Relaxed structures from a DFT study of In on Ga's site at the perfect screw dislocation in GaP (F-43m)

They can include metastable forms and reference structures, such as a clean host or a free molecule. Learned potentials proposed many of the starting structures, and made any amorphous part.

The defect in the dipole's cell (Ga287InP288, charge -2), relaxed in r2SCAN:
576
Lattice="20.4179 -18.8984 1.9269 19.8643 18.8984 -1.9277 0 0 15.4207" pbc="T T T"
Ga 28.95 9.851 -0.926
Ga 13.301 6.616 -0.655
P 13.31 8.978 -0.717
P 26.705 9.115 -0.723
Ga 15.532 9.781 -0.572
Ga 24.453 13.043 -0.56
P 17.795 5.883 -0.488
P 24.483 5.948 -0.543
Ga 20.014 6.694 -0.469
P 20.008 9.056 -0.506
Ga 22.233 9.866 -0.541
P 15.532 12.144 -0.534
P 22.225 12.228 -0.478
Ga 17.819 3.522 -0.353
Ga 17.752 12.953 -0.446
P 17.728 15.313 -0.302
Ga 19.941 16.134 -0.271
Ga 39.15 0.384 0.032
Ga 28.831 0.547 0.049
P 19.856 18.488 -0.017
Ga 5.502 0.453 0.097
P 24.705 -3.51 0.376
Ga 13.579 -2.845 0.368
P 5.466 2.812 0.372
Ga 34.588 3.469 0.413
Ga 26.929 -2.697 0.465
P 32.361 2.64 0.567
Ga 7.683 3.617 0.612
P 11.398 -3.72 0.712
P 7.682 5.976 0.707
P 29.223 -6.672 0.814
Ga 11.357 -6.038 0.764
Ga 30.081 6.702 0.871
P 9.938 9.044 0.944
Ga 9.93 6.676 1.015
P 30.087 9.062 0.954
P 9.094 -6.691 1.093
Ga 31.442 -5.904 1.157
Ga 27.825 3.705 1.231
P 27.821 6.031 1.158
Ga 12.179 9.781 1.162
Ga 25.593 9.901 1.248
P 31.419 -3.507 1.256
P 12.241 2.681 1.269
P 14.44 5.854 1.315
P 25.596 12.264 1.323
Ga 16.662 6.652 1.417
Ga 23.366 6.734 1.394
P 16.659 9.016 1.372
P 23.364 9.095 1.371
Ga 18.882 9.823 1.423
Ga 14.405 12.931 1.379
P 4.556 -3.494 1.534
Ga 33.666 -2.808 1.531
Ga 6.776 -2.654 1.464
P 10.29 -0.539 1.504
P 25.632 2.799 1.518
Ga 14.455 3.486 1.453
P 21.145 5.922 1.466
P 18.873 12.184 1.475
Ga 21.096 12.996 1.474
P 18.955 2.742 1.609
Ga 21.164 3.56 1.598
P 21.063 15.353 1.627
P 33.519 -0.457 1.834
Ga 12.445 0.349 1.799
Ga 25.571 0.422 1.823
P 16.857 -0.44 1.909
P 23.393 -0.38 1.9
Ga 2.179 0.421 1.941
Ga 19.044 0.386 1.875
Ga 35.769 0.357 1.937
P 6.638 -0.316 1.969
P 19.223 -16.158 2.205
Ga 21.441 -15.34 2.219
P 21.337 -3.549 2.203
Ga 16.893 -2.795 2.183
Ga 23.546 -2.728 2.242
P 14.688 -3.615 2.308
P 35.728 2.704 2.295
Ga 4.361 3.582 2.312
P 21.417 -12.978 2.353
Ga 16.942 -12.252 2.397
Ga 23.641 -12.173 2.425
Ga 19.161 -9.081 2.4
P 19.152 -6.721 2.353
Ga 14.693 -5.967 2.441
Ga 21.37 -5.909 2.355
P 14.714 -13.061 2.497
P 16.937 -9.89 2.451
P 23.637 -9.807 2.453
P 25.865 -6.633 2.512
P 28.135 -3.478 2.538
Ga 25.862 -8.995 2.58
Ga 10.216 -2.771 2.557
P 8.821 2.94 2.58
Ga 31.235 3.539 2.634
Ga 12.466 -9.101 2.661
P 12.472 -6.753 2.68
Ga 28.108 -5.858 2.689
In 28.933 0.529 2.742
P 31.238 5.9 2.729
Ga 8.681 0.613 2.785
Ga 28.954 9.884 2.933
P 11.078 5.883 3.002
P 32.602 -6.759 3.08
Ga 7.973 -5.836 3.082
P 28.977 3.006 3.122
Ga 11.086 3.509 3.096
Ga 26.71 6.757 3.147
P 13.302 9.017 3.139
P 26.715 9.117 3.149
P 7.99 -3.463 3.245
Ga 13.307 6.648 3.202
Ga 30.358 -2.828 3.279
P 24.487 5.955 3.316
P 20.01 9.054 3.349
Ga 15.531 9.797 3.282
Ga 22.234 9.865 3.315
P 15.525 12.16 3.32
Ga 24.456 13.039 3.293
P 34.813 -3.606 3.438
P 15.604 2.705 3.434
Ga 24.502 3.594 3.434
P 17.794 5.88 3.366
Ga 20.014 6.692 3.384
P 22.229 12.224 3.376
Ga 17.749 12.965 3.409
Ga 3.416 -2.721 3.522
P 22.288 2.78 3.546
Ga 17.814 3.517 3.502
Ga 37.028 -2.793 3.566
P 17.723 15.326 3.555
Ga 19.942 16.143 3.589
P 13.485 -0.466 3.797
P 3.261 -0.376 3.838
P 20.142 -0.404 3.842
P 26.744 -0.37 3.765
P 36.962 -0.436 3.806
Ga 15.681 0.353 3.77
Ga 22.331 0.424 3.814
P 19.856 18.498 3.848
Ga 32.609 0.349 3.925
Ga 5.451 0.418 3.923
Ga 39.169 0.384 3.86
P 22.558 -16.122 4.127
P 18.011 -3.58 4.131
Ga 20.218 -2.759 4.101
Ga 18.09 -15.384 4.163
P 24.678 -3.518 4.233
Ga 13.53 -2.808 4.208
P 5.491 2.796 4.22
P 18.068 -13.023 4.305
Ga 20.293 -12.213 4.29
P 20.284 -9.851 4.331
P 22.496 -6.683 4.309
Ga 18.033 -5.937 4.273
Ga 26.885 -2.689 4.303
P 30.517 -0.611 4.337
Ga 34.598 3.497 4.285
P 24.757 -12.953 4.359
Ga 15.822 -9.099 4.394
Ga 22.509 -9.044 4.367
P 15.817 -6.745 4.361
Ga 24.718 -5.876 4.399
Ga 13.604 -12.244 4.467
Ga 26.978 -12.149 4.533
P 13.599 -9.892 4.545
P 26.979 -9.794 4.535
P 11.296 -3.5 4.541
P 32.382 2.68 4.451
Ga 7.701 3.673 4.494
Ga 11.317 -5.874 4.602
P 7.682 6.009 4.571
P 29.232 -6.704 4.676
Ga 30.075 6.693 4.723
Ga 29.222 -9.066 4.753
P 9.943 9.04 4.806
P 30.081 9.056 4.804
Ga 9.941 6.67 4.878
P 9.092 -6.649 4.954
Ga 31.497 -6.078 5.016
P 27.838 5.952 5.043
P 31.547 -3.764 5.111
P 12.239 2.647 5.111
Ga 27.834 3.584 5.144
Ga 12.181 9.772 5.057
Ga 25.587 9.916 5.104
P 14.438 5.845 5.163
P 16.659 9.017 5.222
P 23.362 9.095 5.228
P 25.592 12.273 5.183
Ga 6.801 -2.683 5.314
Ga 8.753 0.474 5.281
Ga 14.438 3.472 5.304
P 21.138 5.922 5.322
Ga 16.658 6.651 5.269
Ga 23.36 6.732 5.251
Ga 18.882 9.825 5.275
P 18.878 12.188 5.325
Ga 14.409 12.921 5.251
Ga 21.104 13.003 5.326
P 4.571 -3.506 5.385
Ga 33.722 -2.847 5.39
P 25.615 2.809 5.373
P 18.943 2.741 5.465
Ga 21.155 3.561 5.452
P 21.083 15.363 5.477
P 33.804 -0.489 5.723
P 16.805 -0.439 5.741
Ga 12.319 0.279 5.678
Ga 18.996 0.382 5.719
Ga 25.673 0.459 5.659
P 6.611 -0.362 5.776
P 23.465 -0.365 5.767
Ga 2.209 0.415 5.825
Ga 35.948 0.364 5.803
Ga 16.866 -2.792 6.028
P 19.226 -16.16 6.057
Ga 21.444 -15.347 6.075
P 14.661 -3.605 6.143
P 21.342 -3.541 6.066
Ga 23.553 -2.715 6.105
P 35.761 2.706 6.146
P 21.419 -12.985 6.209
P 19.152 -6.712 6.212
Ga 21.372 -5.901 6.215
Ga 4.378 3.571 6.152
Ga 16.946 -12.24 6.257
Ga 23.645 -12.182 6.284
P 16.939 -9.879 6.31
P 23.634 -9.819 6.31
Ga 19.162 -9.073 6.259
Ga 14.678 -5.956 6.286
P 14.72 -13.04 6.36
Ga 25.862 -9.025 6.44
P 25.853 -6.663 6.365
P 28.089 -3.523 6.357
P 8.812 2.717 6.361
Ga 12.455 -9.085 6.489
P 12.451 -6.73 6.486
Ga 28.086 -5.886 6.534
Ga 31.184 3.503 6.505
Ga 10.237 -2.709 6.605
P 30.458 -0.599 6.606
P 10.359 -0.402 6.61
P 31.207 5.872 6.587
Ga 28.948 9.871 6.785
Ga 30.341 -2.926 6.914
Ga 11.029 3.431 6.914
P 11.064 5.826 6.855
P 32.603 -6.769 7.002
Ga 7.966 -5.813 6.953
P 28.964 2.762 7.034
Ga 26.698 6.768 6.978
P 13.31 8.965 6.996
P 26.706 9.118 6.994
P 7.987 -3.454 7.139
Ga 13.295 6.6 7.055
Ga 15.531 9.775 7.139
P 17.789 5.88 7.221
P 24.481 5.95 7.17
Ga 20.008 6.693 7.241
P 20.007 9.056 7.204
Ga 22.233 9.87 7.169
P 15.535 12.139 7.178
P 22.231 12.232 7.233
Ga 24.461 13.055 7.153
P 34.817 -3.618 7.327
P 15.591 2.693 7.294
Ga 24.493 3.588 7.303
Ga 17.755 12.953 7.264
Ga 37.028 -2.797 7.436
Ga 3.444 -2.713 7.377
P 22.276 2.778 7.4
Ga 17.797 3.516 7.358
P 17.737 15.313 7.408
Ga 19.951 16.135 7.436
Ga 32.512 0.312 7.563
Ga 22.311 0.421 7.645
P 13.543 -0.482 7.678
P 3.381 -0.363 7.7
P 20.11 -0.404 7.686
P 26.716 -0.375 7.659
P 36.977 -0.443 7.723
Ga 15.703 0.336 7.655
Ga 39.172 0.384 7.742
P 19.885 18.491 7.688
Ga 5.628 0.443 7.83
Ga 28.853 0.523 7.939
P 22.568 -16.124 7.984
Ga 18.108 -15.371 8.02
P 17.988 -3.576 7.982
Ga 20.197 -2.758 7.952
Ga 20.301 -12.207 8.144
Ga 18.017 -5.934 8.127
P 24.701 -3.514 8.088
Ga 13.538 -2.817 8.079
P 5.492 2.795 8.083
Ga 34.59 3.471 8.123
P 18.078 -13.014 8.159
P 24.769 -12.961 8.217
P 20.288 -9.847 8.184
Ga 15.805 -9.098 8.249
Ga 22.513 -9.041 8.222
P 15.796 -6.739 8.215
P 22.502 -6.68 8.164
Ga 26.924 -2.701 8.177
Ga 13.579 -12.247 8.323
Ga 24.726 -5.873 8.252
P 32.368 2.63 8.277
Ga 7.739 3.501 8.301
Ga 26.994 -12.164 8.417
P 13.573 -9.882 8.393
P 26.988 -9.801 8.404
P 7.71 5.894 8.421
P 29.225 -6.686 8.527
Ga 11.347 -5.962 8.467
P 11.354 -3.647 8.451
Ga 29.231 -9.058 8.611
Ga 30.078 6.694 8.578
Ga 9.94 6.646 8.721
P 9.941 9.021 8.656
P 30.082 9.055 8.66
P 9.094 -6.672 8.806
Ga 31.448 -5.927 8.873
Ga 27.831 3.675 8.943
P 27.824 6.006 8.876
Ga 12.179 9.766 8.876
P 31.432 -3.536 8.971
P 12.197 2.62 8.975
P 14.424 5.827 9.026
Ga 25.581 9.892 8.96
P 25.582 12.248 9.038
Ga 16.646 6.637 9.126
Ga 23.354 6.727 9.104
P 16.652 9.004 9.083
P 23.353 9.087 9.082
Ga 18.875 9.817 9.133
Ga 14.406 12.923 9.09
Ga 33.674 -2.817 9.241
Ga 6.826 -2.629 9.202
P 25.627 2.799 9.224
Ga 14.405 3.449 9.158
P 21.133 5.916 9.176
P 18.87 12.179 9.186
Ga 21.092 12.994 9.183
P 4.588 -3.483 9.253
P 18.933 2.736 9.32
Ga 21.145 3.554 9.308
P 21.063 15.351 9.338
P 10.165 -0.679 9.514
P 33.546 -0.465 9.546
Ga 12.278 0.247 9.516
Ga 25.586 0.427 9.533
P 16.795 -0.442 9.638
P 23.404 -0.378 9.615
Ga 2.22 0.415 9.638
Ga 18.993 0.38 9.594
Ga 35.786 0.357 9.643
P 6.722 -0.301 9.771
P 19.233 -16.158 9.915
Ga 21.453 -15.342 9.93
P 21.334 -3.548 9.91
Ga 16.868 -2.795 9.899
Ga 23.544 -2.724 9.949
P 14.662 -3.605 10.022
P 35.734 2.704 10.002
Ga 4.382 3.574 10.022
P 21.422 -12.98 10.063
Ga 16.938 -12.249 10.107
Ga 23.649 -12.18 10.135
Ga 19.157 -9.078 10.109
P 19.147 -6.718 10.06
Ga 21.366 -5.906 10.064
P 14.71 -13.058 10.202
P 16.932 -9.887 10.158
P 23.64 -9.813 10.163
P 25.867 -6.641 10.22
Ga 14.677 -5.956 10.157
P 28.131 -3.487 10.236
Ga 25.866 -9.006 10.291
Ga 31.219 3.501 10.334
Ga 12.457 -9.092 10.366
P 12.454 -6.743 10.382
Ga 28.107 -5.865 10.396
Ga 10.221 -2.755 10.446
P 8.827 2.849 10.354
P 31.221 5.87 10.436
Ga 28.884 0.567 10.546
Ga 28.948 9.854 10.642
P 11.077 5.858 10.721
P 32.604 -6.772 10.796
Ga 7.956 -5.854 10.8
Ga 8.801 0.544 10.842
P 28.965 2.887 10.826
Ga 11.069 3.476 10.8
Ga 26.702 6.747 10.85
Ga 13.301 6.633 10.912
P 13.299 9.005 10.853
P 26.707 9.102 10.856
P 7.977 -3.503 11
Ga 30.344 -2.813 10.952
P 24.479 5.949 11.024
Ga 15.527 9.788 10.993
Ga 22.225 9.856 11.025
P 15.522 12.153 11.032
Ga 24.443 13.03 11
P 34.816 -3.613 11.15
P 15.57 2.681 11.148
Ga 24.493 3.59 11.138
P 17.78 5.867 11.077
Ga 20.001 6.682 11.095
P 20 9.044 11.059
P 22.218 12.215 11.087
Ga 17.744 12.959 11.119
Ga 3.418 -2.723 11.226
Ga 17.787 3.501 11.214
Ga 37.029 -2.796 11.273
P 22.279 2.777 11.251
P 17.716 15.321 11.266
Ga 19.932 16.14 11.295
P 26.83 -0.322 11.447
P 20.134 -0.409 11.54
P 36.966 -0.438 11.513
Ga 15.604 0.329 11.519
Ga 22.32 0.421 11.514
P 13.378 -0.481 11.587
P 3.258 -0.378 11.561
Ga 5.449 0.417 11.644
Ga 32.595 0.354 11.606
Ga 39.172 0.384 11.558
P 19.83 18.495 11.555
P 22.576 -16.126 11.834
P 18.008 -3.585 11.837
Ga 20.214 -2.763 11.808
Ga 18.095 -15.382 11.87
P 24.697 -3.497 11.935
Ga 13.525 -2.816 11.947
P 30.458 -0.562 11.911
P 5.49 2.794 11.949
P 18.069 -13.021 12.012
Ga 20.295 -12.209 11.996
P 20.286 -9.847 12.036
P 22.503 -6.674 12.014
Ga 18.029 -5.942 11.982
Ga 26.909 -2.661 12.002
Ga 34.6 3.495 11.991
P 24.766 -12.96 12.068
Ga 15.814 -9.108 12.103
Ga 22.511 -9.038 12.072
P 15.811 -6.752 12.067
Ga 24.728 -5.861 12.102
Ga 13.591 -12.263 12.173
Ga 26.996 -12.18 12.23
P 13.59 -9.908 12.245
P 26.987 -9.815 12.239
P 32.382 2.679 12.158
Ga 7.7 3.671 12.214
Ga 11.32 -5.951 12.349
P 11.319 -3.603 12.329
P 7.681 6.007 12.292
P 29.231 -6.706 12.382
Ga 30.073 6.677 12.429
Ga 29.224 -9.071 12.457
P 9.941 9.044 12.515
P 30.082 9.037 12.513
Ga 9.939 6.674 12.582
P 9.082 -6.687 12.665
Ga 31.491 -6.06 12.716
P 27.836 5.944 12.739
P 31.534 -3.739 12.8
Ga 27.829 3.58 12.822
Ga 12.178 9.782 12.762
Ga 25.576 9.898 12.808
P 12.206 2.619 12.867
P 14.426 5.827 12.879
P 16.653 9.006 12.934
P 23.353 9.085 12.937
P 25.574 12.251 12.89
Ga 6.777 -2.71 13.016
Ga 14.426 3.45 13.025
P 21.133 5.917 13.03
Ga 16.65 6.638 12.982
Ga 23.355 6.724 12.96
Ga 18.877 9.817 12.986
P 18.87 12.181 13.036
Ga 14.404 12.924 12.959
Ga 21.094 12.995 13.036
P 4.547 -3.515 13.103
Ga 33.716 -2.846 13.094
P 25.611 2.811 13.075
P 18.942 2.736 13.17
Ga 21.154 3.558 13.159
P 21.061 15.355 13.188
Ga 25.681 0.462 13.336
Ga 8.649 0.565 13.338
P 16.821 -0.452 13.442
P 33.779 -0.488 13.418
Ga 19.006 0.379 13.422
P 6.526 -0.389 13.549
P 23.473 -0.365 13.454
Ga 2.171 0.42 13.523
Ga 35.932 0.361 13.503
Ga 12.33 0.288 13.568
Ga 16.883 -2.802 13.743
P 19.229 -16.16 13.762
Ga 21.448 -15.345 13.776
P 21.35 -3.541 13.77
Ga 23.561 -2.713 13.809
P 21.42 -12.983 13.913
P 19.157 -6.715 13.918
Ga 21.377 -5.902 13.921
P 14.68 -3.624 13.857
P 35.758 2.704 13.853
Ga 4.361 3.587 13.862
Ga 16.946 -12.243 13.964
Ga 23.645 -12.177 13.985
P 16.94 -9.883 14.016
P 23.634 -9.814 14.014
Ga 19.164 -9.075 13.966
Ga 14.687 -5.978 14.002
P 14.719 -13.043 14.067
Ga 25.863 -9.02 14.134
P 25.854 -6.656 14.066
P 28.089 -3.514 14.061
Ga 12.464 -9.129 14.207
P 12.47 -6.785 14.213
Ga 28.087 -5.879 14.238
P 30.44 -0.572 14.203
P 8.796 2.803 14.163
Ga 31.187 3.511 14.209
Ga 10.202 -2.898 14.325
P 31.208 5.876 14.298
Ga 30.333 -2.893 14.601
P 10.273 -0.564 14.62
P 11.062 5.861 14.573
P 32.595 -6.755 14.706
Ga 7.949 -5.872 14.656
P 28.953 2.805 14.725
Ga 11.035 3.486 14.65
Ga 26.697 6.768 14.677
P 7.945 -3.515 14.844
P 34.807 -3.614 15.035
P 15.612 2.7 15.007
Ga 24.499 3.586 15.013
Ga 37.019 -2.798 15.145
Ga 3.413 -2.715 15.082
P 22.282 2.779 15.105
P 26.694 -0.372 15.348
Ga 32.485 0.326 15.256
Ga 22.327 0.422 15.34
P 13.627 -0.495 15.417
P 3.294 -0.365 15.413
P 20.133 -0.406 15.38
P 36.954 -0.444 15.431
Ga 15.779 0.353 15.358
P 22.556 -16.119 15.693
Ga 18.106 -15.373 15.726
P 18.007 -3.584 15.691
Ga 20.212 -2.76 15.66
Ga 18.029 -5.942 15.837
P 18.077 -13.016 15.867
P 24.758 -12.946 15.924
Ga 20.3 -12.207 15.85
P 20.289 -9.847 15.892
Ga 22.514 -9.039 15.929
P 15.811 -6.752 15.925
P 22.505 -6.678 15.873
Ga 13.585 -12.259 16.037
Ga 15.812 -9.109 15.96
Ga 24.729 -5.871 15.959
Ga 26.975 -12.128 16.113
P 13.584 -9.9 16.113
P 26.982 -9.774 16.105
Ga 29.229 -9.045 16.316
